Simulation summary

Compound, Symmetry, Functional, Remark, Result
dolomite-type BaTi(BO3)2, R-3, r2SCAN meta-GGA, -, net magnetic moment 0.00 μB per atom
FeCoNi2, P4/mmm, r2SCAN meta-GGA, -, shear modulus 88 GPa; Young's modulus 230 GPa
Ti4O5, I4/m, r²SCAN+rVV10, -, density 5.04 g/cm³; energy above competing phases 65 meV/atom; cohesive energy 6.78 eV/atom; states at Fermi level 0.38 per eV per atom
monoclinic SrP2, "P2_1/c, #14", r2SCAN meta-GGA, -, formation energy -0.95 eV per atom
monoclinic LuSb24As7S48, "Cm, #8", r²SCAN+D4, -, net magnetic moment 0.00 μB per atom
orthorhombic Li2SiS3, "Cmc2_1, #36", GLLB-SC, -, calculated excess of the least direct gap over the band gap in GLLB-SC 0.20 eV
monoclinic Sn5Se7, "P2_1/m, #11", DD-r²SCANH with spin-orbit coupling, -, calculated band gap 1.26 eV
trigonal PbMn2F6, "P-31m, #162", r²SCAN+U, the magnetic order is undecided, net magnetic moment 0.00 μB per atom
trigonal SrGeTeO6, "P312, #149", r²SCAN+rVV10, -, density 5.30 g/cm³; cohesive energy 4.87 eV/atom
orthorhombic Mg5In3, "Fmmm, #69", r²SCAN+rVV10, -, net magnetic moment 0.00 μB per atom
Ba3Dy4O9, R32, HSE06 hybrid DFT, 4f levels left out, calculated least direct gap 4.72 eV
cubic Sc3CdO, "Pm-3m, #221", r²SCAN+rVV10, -, bulk modulus 108 GPa